Calculated properties

| crystal | theory | dTS(C-H), breaking bond [Å] | magnitude of the imaginary frequency at the transition state in the rigid-slab approximation [cm^-1] | net Bader charge on the adsorbate in the activated complex [e] | ZPVE correction to the forward barrier height [eV] |
|---|---|---|---|---|---|
| loss of one H atom from adsorbed CH₂CH(CH₂)O to the Ir(100) surface, leaving CH₂CH(CH)O* and H* | rev-vdW-DF2 | 1.54 | 761 | -0.59 | -0.15 |